Computed values

With r²SCAN, we obtain for Ti21N23 in #123 a net moment of 0.00 μB/atom. Calculations on Nd4C3O4 in #10 with r²SCAN (remark: 4f moments left out) yield a net moment of 0.00 μB/atom. With r²SCAN, we obtain for HfVN2 in #141 a net moment of 0.00 μB/atom. With r²SCAN, we obtain for VFe6Si6 in #71 (remark: the magnetic order is undecided) a net moment of 0.00 μB/atom.